With DFT (r2SCAN), we obtain for an O atom (bonded to 1 In, 1 Ga and 1 Zn; 3.77 Å from the defect) at an O vacancy (charge 0; the missing O was bonded to 1 In, 2 Ga and 1 Zn; nearest metals In at 1.6 Å, Zn at 2.0 Å, Ga at 2.3 Å, Ga at 2.5 Å and Ga at 2.8 Å) in amorphous InGaZnO4 (remark: not checked against measurements; a learned potential made the glass; with the core hole its sign may differ) an initial-state O 1s binding-energy shift (relative to its element's mean in the defect-free film) of -0.29 eV and an initial-state O 1s binding-energy shift (relative to the same atom without the defect) of -0.12 eV.